{"compound": "amorphous InGaZnO4", "system": "O atom (bonded to 3 In and 1 Zn at 2.04 to 2.20 Å), defect-free, quenched sample 3", "method": "r2SCAN with semicore states", "remark": "such values missed their lab check; a learned potential made the glass", "quadrupole coupling C_Q of ¹⁷O [MHz]": 1.68}
{"compound": "organosilicate glass (SiCOH) with one methyl group to each Si (modelled as Si22C22O33H66)", "system": "one triplet O2 molecule, at one cell's bottleneck, centred 1.83 Å from the nearest atom of the undisturbed glass, closest contact O to H 2.51 Å", "method": "r2SCAN+rVV10", "remark": "not checked against measurements; the glass is a bond-switching model; the search can miss sites where the gas takes an electron or reacts; the top is approximate, as no saddle converged", "barrier to permeation (highest point of the easiest path through the glass, relative to the free gas) [eV]": -0.01, "barrier to diffusion (highest point of the easiest path through the glass, relative to the lowest site) [eV]": 0.23, "zero-point correction to the barrier to permeation [eV]": 0.02}